Calculated properties

| compound | system | functional | minimum Zr-Cu distance between adsorbate Zr and surface Cu [Å] | minimum O-Cu distance between adsorbate O and surface Cu [Å] | largest Zr-O bond length change upon adsorption [Å] | largest C-O bond length change upon adsorption [Å] | largest C-H bond length change upon adsorption [Å] |
|---|---|---|---|---|---|---|---|
| Zr(OiPr)4 adsorbed on bare Cu(111) | molecular adsorption, coverage 0.67 nm⁻² | r²SCAN+rVV10 | 3.20 | 2.12 | 0.079 | 0.029 | 0.012 |